Crystal & Space group & Functional & Shear modulus (Hill average) [GPa] & Young's modulus (Hill average) [GPa] & Elastic constant C11 [GPa] & Elastic constant C12 [GPa] & Elastic constant C13 [GPa] \\
\hline
K2BeO2 & I4/mmm & PBEsol & 14.33 & 37.86 & 52.08 & 20.91 & 22.35 \\
CsNaS & R$\bar{3}$m, no. 166 & PBEsol & 6.88 & 17.78 & 25.81 & 9.99 & 12.43 \\